Crystal; Symmetry; Case; Theory; Result
Al2CoRh; No. 123; +1.5% uniaxial strain along [100], other dimensions held; MACE-MPA-0 (machine-learned potential); "strain energy 3.013 meV per atom; uniaxial tensile stress (negative in compression) 4.973 GPa"
Al4PSb3; No. 25; +1% biaxial strain in the (001) plane; MACE-MPA-0+D3(BJ) (machine-learned potential); "strain energy 1.296 meV per atom; mean in-plane normal stress in the tension-positive convention 0.778 GPa"
rutile O2Ti; No. 136; +2.4% biaxial strain in the (001) plane, other dimensions held; PET-OMat-S (machine-learned potential); "strain energy 15.24 meV per atom; mean in-plane normal stress in the tension-positive convention 8.769 GPa"
GaInN2; No. 166; -3.6% biaxial strain in the (0001) plane, other dimensions held; PBEsol; "strain energy 49.47 meV per atom; mean in-plane normal stress in the tension-positive convention -21.52 GPa"